First-principles data

Compound & Symmetry & System & Method & Remark & Result \\
\hline
CdZnGeO4 & P2/m & - & r²SCAN & - & onset of strong absorption (10 per μm) 3.499 eV; reflectance at 589 nm 14.07 %; refractive index at 589 nm 2.201; extinction coefficient at 589 nm 0.020; refractive index at 193 nm 2.234; extinction coefficient at 193 nm 0.553 \\
scheelite YNbO4 & - & -2% (001) biaxial strain & r²SCAN & - & onset of strong absorption (10 per μm) 4.854 eV; reflectance at 589 nm 14.60 %; refractive index at 589 nm 2.237; extinction coefficient at 589 nm 0.000; refractive index at 193 nm 2.545; extinction coefficient at 193 nm 0.831 \\
Fr3RbBrCl3 & #38 & - & r²SCAN & - & onset of strong absorption (10 per μm) 5.781 eV; reflectance at 589 nm 5.875 %; refractive index at 589 nm 1.640; extinction coefficient at 589 nm 0.000; refractive index at 193 nm 2.011; extinction coefficient at 193 nm 0.293 \\
CuGa2AsSe2 & #119 & - & HSE12s & - & onset of strong absorption (10 per μm) 2.270 eV; reflectance at 589 nm 28.41 %; refractive index at 589 nm 3.249; extinction coefficient at 589 nm 0.314; refractive index at 193 nm 2.815; extinction coefficient at 193 nm 2.082 \\
SrPdH6 & #166 & in the SrNiH6 lattice & r²SCAN & - & onset of strong absorption (10 per μm) 2.662 eV; reflectance at 589 nm 22.01 %; refractive index at 589 nm 2.767; extinction coefficient at 589 nm 0.000; refractive index at 193 nm 1.498; extinction coefficient at 193 nm 0.938 \\
Ga3AlSe3S & P3m1 & at 1.5 GPa & r2SCAN+D3(BJ) & - & onset of strong absorption (10 per μm) 3.181 eV; reflectance at 589 nm 24.08 %; refractive index at 589 nm 2.926; extinction coefficient at 589 nm 0.056; refractive index at 193 nm 2.002; extinction coefficient at 193 nm 2.320 \\
Cs2NaSbF6 & #225 & - & PBE0 & - & onset of strong absorption (10 per μm) 6.330 eV; reflectance at 589 nm 5.191 %; refractive index at 589 nm 1.590; extinction coefficient at 589 nm 0.000; refractive index at 193 nm 2.605; extinction coefficient at 193 nm 0.386 \\
IrAsTe & #29 & - & r2SCANh & - & onset of strong absorption (10 per μm) 2.439 eV; reflectance at 589 nm 41.79 %; refractive index at 589 nm 4.656; extinction coefficient at 589 nm 0.064; refractive index at 193 nm 2.006; extinction coefficient at 193 nm 2.802 \\
Zr2PtS6 & #162 & +2% (0001) biaxial strain & rev-vdW-DF2 & - & onset of strong absorption (10 per μm) 1.454 eV; reflectance at 589 nm 39.17 %; refractive index at 589 nm 3.379; extinction coefficient at 589 nm 1.745; refractive index at 193 nm 1.846; extinction coefficient at 193 nm 1.627 \\
Hg2ZnSeTe2 & #156 & at 2 GPa & TASK & - & onset of strong absorption (10 per μm) 1.962 eV; reflectance at 589 nm 29.86 %; refractive index at 589 nm 3.276; refractive index at 193 nm 1.915; extinction coefficient at 193 nm 1.819 \\
Pb3S4 & #55 & - & B3PW91 & - & onset of strong absorption (10 per μm) 2.122 eV; reflectance at 589 nm 34.39 %; refractive index at 589 nm 3.781; extinction coefficient at 589 nm 0.440; refractive index at 193 nm 1.279; extinction coefficient at 193 nm 2.274 \\
SnPtSe4 & #12 & - & CAM-B3LYP & - & onset of strong absorption (10 per μm) 4.309 eV; reflectance at 589 nm 24.52 %; refractive index at 589 nm 2.962; extinction coefficient at 589 nm 0.000; refractive index at 193 nm 2.912; extinction coefficient at 193 nm 1.918 \\
Al4As3Sb & I-42m & - & DD-PBE0 & - & onset of strong absorption (10 per μm) 2.951 eV; reflectance at 589 nm 28.82 %; refractive index at 589 nm 3.318; extinction coefficient at 589 nm 0.041; refractive index at 193 nm 1.304; extinction coefficient at 193 nm 2.708 \\
AgYF4 & #123 & - & r²SCAN & - & onset of strong absorption (10 per μm) 6.198 eV; reflectance at 589 nm 5.381 %; refractive index at 589 nm 1.604; extinction coefficient at 589 nm 0.000; refractive index at 193 nm 1.828; extinction coefficient at 193 nm 0.258 \\
Sc2Ge2O5 & P-3m1 & - & r2SCAN+rVV10 & doubtful: the k-mesh, or the interpolation on it, may be too coarse & onset of strong absorption (10 per μm) 2.473 eV \\
CaH2 & #136 & - & r²SCAN & - & onset of strong absorption (10 per μm) 4.315 eV; reflectance at 589 nm 9.014 %; refractive index at 589 nm 1.858; extinction coefficient at 589 nm 0.000; refractive index at 193 nm 1.827; extinction coefficient at 193 nm 0.493 \\
BaCdNH & #186 & - & GGA-PBEsol & - & onset of strong absorption (10 per μm) 2.390 eV; reflectance at 589 nm 29.46 %; refractive index at 589 nm 3.348; extinction coefficient at 589 nm 0.283; extinction coefficient at 193 nm 1.416 \\
InSiTe3 & #162 & - & r²SCAN & - & onset of strong absorption (10 per μm) 1.590 eV; reflectance at 589 nm 37.38 %; refractive index at 589 nm 3.927; extinction coefficient at 589 nm 0.900; refractive index at 193 nm 1.358; extinction coefficient at 193 nm 2.608 \\
Cs2KSbF6 & Fm-3m & - & r²SCAN & - & onset of strong absorption (10 per μm) 4.624 eV; reflectance at 589 nm 5.872 %; refractive index at 589 nm 1.640; extinction coefficient at 589 nm 0.000; refractive index at 193 nm 1.485; extinction coefficient at 193 nm 0.004 \\
hexagonal LiO & #194 & -1.5% uniaxial deformation along [1-100] & r²SCAN & - & onset of strong absorption (10 per μm) 4.879 eV; reflectance at 589 nm 7.915 %; refractive index at 589 nm 1.783; extinction coefficient at 589 nm 0.000; refractive index at 193 nm 1.516; extinction coefficient at 193 nm 0.179 \\
Ag2ZnSiS2Te2 & #5 & - & HSE12s & - & onset of strong absorption (10 per μm) 2.895 eV; reflectance at 589 nm 24.45 %; refractive index at 589 nm 2.954; extinction coefficient at 589 nm 0.088; refractive index at 193 nm 2.258; extinction coefficient at 193 nm 1.900 \\
Ba3ZnAs2O & P4/mmm & at 0.5 GPa & r²SCAN & - & onset of strong absorption (10 per μm) 1.944 eV; reflectance at 589 nm 23.96 %; refractive index at 589 nm 2.799; extinction coefficient at 589 nm 0.539; refractive index at 193 nm 1.524; extinction coefficient at 193 nm 1.677 \\
In3GaAl2As6 & #8 & -1.2% (001) biaxial strain & r²SCAN & - & onset of strong absorption (10 per μm) 2.173 eV; reflectance at 589 nm 35.24 %; refractive index at 589 nm 3.882; extinction coefficient at 589 nm 0.376; refractive index at 193 nm 1.331; extinction coefficient at 193 nm 2.675 \\
CaHF & #93 & - & GGA-PBEsol & - & onset of strong absorption (10 per μm) 3.661 eV; reflectance at 589 nm 8.954 %; refractive index at 589 nm 1.854; extinction coefficient at 589 nm 0.000; refractive index at 193 nm 1.803; extinction coefficient at 193 nm 1.053 \\